We ran r²SCAN on the (100) facet of GaIrSc in #62 (12.6 Å film) and found that its work function Φ is 3.1 eV.
When the (10-10) surface of Sc2HfB6 in P6/mmm (18.8 Å film) is calculated with r²SCAN+SOC, the work function Φ is 3.7 eV.